Calculated properties

## lanthanum cobalt gallium oxide La<sub>2</sub>CoGaO<sub>6</sub> (P4/m, no. 83)
r2SCAN+U results
formation energy: -2.8 eV per atom

## tantalum palladium silicide TaPdSi (Pnma, no. 62)
DFT-r2SCAN results
formation energy: -0.6 eV per atom

## rubidium potassium phosphide RbKP<sub>3</sub> (Fmmm, no. 69)
r2SCAN+rVV10 results
formation energy: -0.6 eV per atom

## calcium thallium germanide Ca<sub>2</sub>TlGe<sub>2</sub> (P4/mbm, no. 127)
DFT-r2SCAN results
formation energy: -0.5 eV per atom

## sodium lithium gallium iodide Na<sub>2</sub>LiGa<sub>3</sub>I<sub>12</sub> (I-4, no. 82)
r2SCAN+rVV10 results
formation energy: -0.8 eV per atom

## TlI-type AgCl
DFT-r2SCAN results
formation energy: -0.6 eV per atom
measured: AgCl (NaCl type, Fm-3m): formation enthalpy -0.6583 eV/atom (298 K)

## barium copper sulfide BaCu<sub>2</sub>S<sub>2</sub> (P-3m1, no. 164)
r2SCAN+rVV10 results
formation energy: -1.1 eV per atom

## thorium rhodium iridium silicide Th<sub>2</sub>RhIrSi<sub>2</sub> (P-6m2, no. 187)
DFT-r2SCAN results
formation energy: -1.1 eV per atom

## sodium zirconium fluoride Na<sub>5</sub>Zr<sub>2</sub>F<sub>13</sub> (C2/m, no. 12)
DFT-r2SCAN results
formation energy: -3.6 eV per atom

## CaSiP<sub>2</sub> (P2<sub>1</sub>2<sub>1</sub>2<sub>1</sub>, no. 19)
DFT-r2SCAN results
formation energy: -0.8 eV per atom

## TaIr (P4/mmm)
DFT-r2SCAN results
formation energy: -0.7 eV per atom

## Pd<sub>2</sub>SCl<sub>2</sub> (I4<sub>1</sub>/amd, no. 141)
r2SCAN+rVV10 results
formation energy: -0.5 eV per atom

## AgVS2 (P-6m2)
DFT-r2SCAN results
formation energy: -0.8 eV per atom

## AlTiO3 (No. 62)
r2SCAN+U results
formation energy: -3.2 eV per atom

## Hf<sub>2</sub>Ta<sub>5</sub>Pd intermetallic (P4/mmm, no. 123)
DFT-r2SCAN results
formation energy: -0.2 eV per atom

## Na2P2O3S3 (P1)
r2SCAN+rVV10 results
formation energy: -1.5 eV per atom

## NOClF<sub>4</sub> (I4/m, no. 87)
r2SCAN+D4 results
formation energy: -0.6 eV per atom

## indium gallium selenide InGaSe<sub>2</sub> (R3m, no. 160)
r2SCAN+rVV10 results
formation energy: -0.6 eV per atom

## thallium lanthanum fluoride TlLa<sub>2</sub>F<sub>7</sub> (Immm, no. 71)
DFT-r2SCAN results
formation energy: -3.9 eV per atom

## cesium barium arsenide CsBaAs (Pnma, no. 62)
r2SCAN+rVV10 results
formation energy: -1.0 eV per atom

## indium sulfide InS<sub>3</sub> (C2, no. 5)
DFT-HSE06 results
formation energy: -0.3 eV per atom

## B2 AgCd
DFT-r2SCAN results
formation energy: -0.1 eV per atom
measured: formation enthalpy -10.9 kJ/mol (298 K)

## beryllium gallium fluoride BeGaF<sub>5</sub> (C2/c, no. 15)
r2SCAN+rVV10 results
formation energy: -3.2 eV per atom

## tungsten molybdenum sulfide WMoS<sub>4</sub> (Cm, no. 8)
r2SCAN+rVV10 results
formation energy: -0.8 eV per atom